Computed values

When Cu2HgPbS2Te2 (Fmm2, #42) is calculated with PET-OMAD-S (machine-learned potential) (remark: without LO-TO splitting), the top zone-centre optical mode is 287 cm^-1. We ran DFT (PBEsol) on intermetallic NbCu2Co (P4/mmm, #123) and found that its atomic volume is 13 A^3/atom. We ran DFT (PBEsol) on Nb (Fd-3m, #227) and found that its bulk elastic modulus is 183 GPa. Measurements on Nb (bcc, Im-3m) find a bulk modulus of 170.2 GPa. We ran DFT (r2SCAN) on tungsten silicide (WSi2) (Pnma, #62) (biaxially strained by -1.6% in the (001) plane) and found that its computed band gap is 0.0 eV. In the lab, WSi2 (hexagonal, P6222) shows a band gap of 0.4 eV (film, from temperature dependence of resistivity, resistivity versus temperature). We ran v2-sregTM on titanium selenide (TiSe2) (P63/mmc, #194) and found that its density of states within about 0.2 eV of the Fermi energy is 0.343 states/eV per atom. We ran HSE06+D3(BJ) on VB2F8 (C2/m, #12) (remark: doubtful: it includes the strain energy of another functional's geometry) and found that its ΔH_f is -3.0 eV atom⁻¹. When intermetallic Co7Cu (Imm2, #44) is calculated with EAM (force field), the bulk elastic modulus is 180 GPa. When intermetallic WMo6 (C2/m, #12) (biaxially strained by -0.8% in the (001) plane) is calculated with DFT (r2SCAN), the computed band gap is 0.0 eV.